Calculated properties

## monoclinic ordered Sn$_{0.25}$Ge$_{0.375}$Si$_{0.375}$ (Pm), neutral missing tin atom (site 1 of 2), 32-atom cell, from the pure elements
r²SCAN results
remark: doubtful
E$_f$: 2.29 eV

## orthorhombic ZrHf$_2$CN$_2$ (Imm2), neutral missing zirconium atom, under -1% of biaxial strain in the (001) plane (on the ordered crystal's own axes), 30-atom cell, from the pure elements
vdW-DF-cx results
remark: doubtful: it includes the strain energy of another functional's geometry
E$_f$: 4.45 eV

## trigonal NbTaN (P31m), neutral missing tantalum atom, 27-atom cell, from the pure elements
SevenNet-l3i5 (machine-learned potential) results
E$_f$: 3.15 eV

## tetragonal ordered Mo$_{0.5}$W$_{0.5}$O$_3$ (P4mm), neutral antisite tungsten on the molybdenum sublattice, 32-atom cell, from the pure elements
PBEsol results
remark: doubtful
E$_f$: -0.79 eV

## orthorhombic HfZr$_2$SiO$_8$ (Cmm2), neutral missing zirconium atom (site 2 of 2), 24-atom cell, from the pure elements
r²SCAN results
remark: doubtful: it includes the strain energy of another functional's geometry
E$_f$: 15.71 eV

## L10 PtNi (P4/mmm), neutral missing nickel atom, 32-atom cell, Pt-rich
PBEsol results
E$_f$: 1.16 eV

## rhombohedral SnPbSc$_2$O$_6$ (R3), neutral missing scandium atom (site 1 of 2), 30-atom cell, from the pure elements
PBEsol results
E$_f$: 9.74 eV

## tetragonal AlIn$_2$As$_3$ (I$\bar{4}$m2), neutral antisite arsenic on the aluminum sublattice, 30-atom cell, from the pure elements
WC results
remark: doubtful: it includes the strain energy of another functional's geometry
E$_f$: 2.06 eV

## SnPt3S2Se6 (P3m1), neutral S vacancy (next to 3 Sn), 36-atom cell, from the pure elements
PET-OMat-S (machine-learned potential) results
remark: doubtful: it includes the strain energy of another functional's geometry
E$_f$: 1.09 eV

## tetragonal Al$_8$NiCuMo$_2$ (P4/mmm), neutral antisite nickel on the molybdenum sublattice (next to 8 Al and 2 Cu), 24-atom cell, from the pure elements
PBEsol results
E$_f$: 0.70 eV

## HfO2 (P42/nmc), neutral O vacancy, 48-atom cell, O-rich
r2SCAN+D3(BJ)-ATM results
remark: doubtful: it includes the strain energy of another functional's geometry
E$_f$: 6.48 eV

## BaZrTe6 (Amm2), neutral Te interstitial, 32-atom cell, from the pure elements
PBE+D3(BJ) results
E$_f$: 1.25 eV

## Tl3SbS3 (R3m), neutral Tl vacancy, 28-atom cell, from the pure elements
r2SCAN+SOC results
remark: doubtful: it includes the strain energy of another functional's geometry
E$_f$: 1.67 eV

## K₅RbS₆ (Amm2, no. 38), neutral O interstitial defect (Oᵢ), vs. pure elements, 36 atoms/cell
r²SCAN results
remark: doubtful: it includes the strain energy of another functional's geometry
E$_f$: -1.42 eV

## rock-salt PbSe, neutral missing selenium atom, 32-atom cell, Pb-rich
PBE results
E$_f$: 1.06 eV

## NiS (P42/mmc), neutral Ni-on-S antisite, 32-atom cell, S-rich
PET-MAD-S 1.6 (machine-learned potential) results
E$_f$: 4.68 eV